Simulation summary

crystal & space group & functional & calculated electronic band gap Eg with SOC included [eV] \\
\hline
Pd3Pt3Sn2 & Pmmm & r2SCAN meta-GGA & 0.00 \\